formula, case, functional, remark, result
"thermal ALD of Mo on Mo(110) from Mo((CH3)3CN)2Cl2, then B2H6", "doses: 10 Pa for 2 s then 100 Pa for 10 s, with 5 s purges", a mean-field microkinetic model on r2SCAN+rVV10//rev-vdW-DF2 (worse than guessing on published processes), "this model missed its lab check; the model has no sink for the precursor's carbon, so any that stays limits growth; saturation is unsure, as dense layers rebuild the surface; no growth of Mo, with solid B favoured; that may be false, as this functional puts deposition too far uphill", net Mo growth per cycle (200 °C) 0.00 atoms/nm²; net Mo growth per cycle (300 °C) 0.00 atoms/nm²; net Mo growth per cycle (400 °C) 0.00 atoms/nm²
"MoSi2 thermal ALD with alternating MoCl5 and SiH4 pulses, MoCl5 first, on Si-terminated tetragonal MoSi2(112)", "doses: 10 Pa for 2 s then 100 Pa for 10 s, with 5 s purges", a mean-field microkinetic model on RPBE//rev-vdW-DF2 (worse than guessing on published processes), "this model missed its lab check; some by-products' volatility is assumed; saturation is unsure, as dense layers rebuild the surface; no growth of MoSi2, with solid MoCl2 favoured; that may be false, as this functional puts deposition too far uphill", net Mo growth per cycle (100 °C) -0.011 atoms/nm²; net Si growth per cycle (100 °C) -0.023 atoms/nm²
thermal ALD cycle MoBr4 → purge → Si2Cl6 → purge → H2 → purge for Mo3Si on the Si-terminated (110) surface of Mo3Si, "doses: 10 Pa for 2 s then 100 Pa for 10 s then 100 Pa for 10 s, with 5 s purges", a mean-field microkinetic model on rev-vdW-DF2 (worse than guessing on published processes), "this model missed its lab check; growth from the precursor alone may be false; no growth of Mo3Si; that may be false, as this functional puts deposition too far uphill", net Mo growth per cycle (100 °C) 0.00 atoms/nm²; net Si growth per cycle (100 °C) 0.00 atoms/nm²